DFT results

Calculations on cyclotriborazane (B3N3H12) with r2SCAN+rVV10 yield a mean Bader effective charge QB of N of -1.58 e, a mean Bader effective charge QB of H of -0.12 e and a mean Bader effective charge QB of B of 2.06 e. With r²SCAN, we obtain for cubic intermetallic Ti6PdPt in Pm-3, no. 200 a 400–700 nm absorption cross section per volume of a sphere in water in the small-particle limit of 18 μm²/μm³ and a 700–1350 nm absorption cross section per volume of a sphere in water in the small-particle limit of 3.2 μm²/μm³. Calculations on tetragonal intermetallic Zr2NbZn in P4/mmm, no. 123 with r²SCAN yield a mean Bader effective charge QB of Zr of 0.86 e, a mean Bader effective charge QB of Nb of -0.68 e and a mean Bader effective charge QB of Zn of -1.05 e. Calculations on Yb3SbIBr2 in P4/mmm with r2SCAN+rVV10 yield an Yb 5d orbital occupancy per atom of 1.4, an Yb 4f orbital occupancy per atom of 13.9, an Yb 4f-band center vs. EF (occupied states) of -0.26 eV, a Sb 5s orbital occupancy per atom of 1.3, a Sb 5s-band center vs. EF (occupied states) of -9.76 eV and a Sb 5p orbital occupancy per atom of 3.9.